DFT results

Task: estimate the r2SCAN with the RPA's correction result for PtNi₅ (space group Cmmm).
Answer: average vacancy-set energy with RPA correction 1.24 eV

Task: estimate the a search for hops corrected in HSE06 (with a learned potential, which alone relaxed some or all structures) result for Al₂Ge₂O₇ (space group C2/c).
Answer: Em (H_i, 3D, HSE06) 1.075 eV

Q: What does r2SCAN+rVV10 give for CrAlMgS₄ (space group Imma)?
A: The maximum magnetic moment on an individual atom is 2.77 μB, the saturation magnetisation μ_0M_s is 0.00 T and the energy of the lowest non-ferromagnetic order relative to the ferromagnetic state is -7 meV per magnetic atom.

Q: What does r2SCAN+rVV10 give for PaZr2 (space group P-6m2)?
A: The heat of formation is 0.06 eV atom⁻¹.

Task: estimate the HSE06 result for SnIn₂ZnP₄ (space group I4̄2m).
Answer: calculated Eg (direct) 1.52 eV and calculated fundamental gap including spin–orbit effects 1.48 eV

Q: What does r2SCAN0 give for Ba11Sr4AgO16 (space group I4/mmm)?
A: The mean atomic volume is 19.6 Å^3/atom.

Q: What does r2SCAN+U+rVV10 give for inverse spinel Ga₂NiO₄ (space group Imma)?
A: The magnetic moment per atom is 0.00 Bohr magnetons per atom.

Q: What does r2SCAN give for La9Ni5O19 (space group P4/mmm)?
A: The magnetic moment per atom is 0.00 Bohr magnetons per atom.

Measurements on FeF2 (P42/mnm) find a bulk modulus of 100 GPa (rutile, single crystal, 298 K, isothermal, K' fixed at 4.65, X-ray diffraction compression).
Q: What does r2SCAN+U give for rutile FeF₂ (space group P4₂/mnm)?
A: The K0 is 108 GPa.

Task: estimate the r2SCAN result for Co₃Ni₂O₈ (space group C2/m).
Answer: theoretical density 5.61 g/cm^3, signed distance to the hull of all other phases (positive above) 69 meV atom⁻¹, cohesive energy (E_coh) 4.67 eV atom⁻¹ and DOS at EF 0.17 per eV per atom

Q: What does r2SCANh give for Al₇Ga₂₄SbN₃₂ (space group P1) (without spin polarization)?
A: The mean atomic volume is 11.2 Å^3/atom.

Q: What does r2SCAN+rVV10 give for a (010)-oriented Rb₂CO₃ surface (space group P2₁/c)?
A: The surface energy γ is 0.43 J/m².

Q: What does r2SCAN+rVV10 give for BiGdSr (space group P4/nmm)?
A: The mean atomic volume is 34.4 Å^3/atom.

Task: estimate the r2SCAN result for Zr₄GaN₃ (space group P6₃/mmc).
Answer: mean formation energy of a set of vacancies 1.53 eV

Task: estimate the r2SCAN result for InEuN (space group P4/nmm).
Answer: shear elastic modulus 45 GPa and modulus of elasticity in tension 113 GPa

Task: estimate the r2SCAN, against HSE06's band edges result for vanadium substituting for scandium in Sc₂Sr₂O₅ (space group C2/m).
Answer: donor level below the CBM 1.88 eV, acceptor transition level relative to the valence band maximum 4.37 eV, depth of the defect's deepest level from the nearer band edge 2.00 eV, peak emission energy Eem of the defect 2.21 eV and classical carrier capture barrier ΔEb 1.16 eV

Task: estimate the r2SCAN+U result for CrFeY₂O₆ (space group P2₁/c).
Answer: calculated Eg (direct) 1.97 eV and calculated fundamental gap including spin–orbit effects 1.93 eV

Task: estimate the r2SCAN result for GaCoMn₂ (space group Imm2).
Answer: heat of formation -0.24 eV atom⁻¹

Task: estimate the HSE06 with spin-orbit coupling where it matters, over all directions result for spinel MgRh2O4 (space group Fd-3m).
Answer: electron band mass 0.60 m0

Task: estimate the G₀W₀@r2SCAN result for Sr₃SbP (space group P2₁/c) (start: r²SCAN).
Answer: minimum direct G0W0 band gap (r2SCAN starting point) 1.45 eV and smallest vertical gap minus band gap by single-shot GW on r2SCAN orbitals 0.00 eV

Task: estimate the r2SCAN result for Cu3TaSe2S2 (space group Cmm2).
Answer: heat of formation -0.66 eV atom⁻¹

Task: estimate the the study of adsorption in HSE06+D4 (starting from r2SCAN's structures) result for a (112̄)-oriented Pd₁₃Ge₂ surface (space group P1̄).
Answer: adsorption energy of hydrogen from HSE06 with the D4 dispersion correction -1.02 eV, adsorption energy of sulfur from HSE06 with the D4 dispersion correction -2.13 eV and ΔE_H* − ΔE_S* at the HSE06-D4 level 1.11 eV

Task: estimate the r2SCAN result for a (022̄1)-oriented NbHfC₂ surface (space group R3m).
Answer: surface energy γ 2.46 J/m²

Task: estimate the r2SCAN result for a neutral vacant nitrogen site in Fe₂Sr₂Ge₂N (space group C2/m).
Answer: change in total supercell magnetisation on introducing a vacancy 0.00 μB

Task: estimate the r2SCAN result for a (001)-oriented AuPtBa₂ surface (space group Amm2).
Answer: N₂ adsorption energy ΔE_ads in the molecular state from r2SCAN -0.17 eV

Task: estimate the HSE06+D3 result for GeSb₂Te₄ (space group R3̄m).
Answer: mean atomic volume 28.9 Å^3/atom

Q: What does r2SCAN give for MnGe (space group P2₁3)?
A: The shear elastic modulus is 58 GPa and the modulus of elasticity in tension is 138 GPa.

Q: What does r2SCAN+rVV10 give for YSbS3 (space group P21/c)?
A: The theoretical density is 4.10 g/cm^3, the signed distance to the hull of all other phases (positive above) is 79 meV atom⁻¹ and the cohesive energy (E_coh) is 4.57 eV atom⁻¹.

Q: What does r2SCAN0 give for Sc₇Y₈SbO₂₄ (space group P1̄)?
A: The theoretical density is 5.14 g/cm^3 and the signed distance to the hull of all other phases (positive above) is 90 meV atom⁻¹.

Task: estimate the r2SCAN result for a (001)-oriented U₂Ba₂O₇ surface (space group Imma).
Answer: surface energy γ 1.12 J/m²

Q: What does r2SCAN give for Bi₂Pd₃Ca (space group C2/m)?
A: The K0 is 74 GPa.

Task: estimate the r2SCAN result for ScDy₆Pr₁₇O₃₆ (space group P1) (remark: 4f moments left out).
Answer: magnetic moment per atom 0.00 Bohr magnetons per atom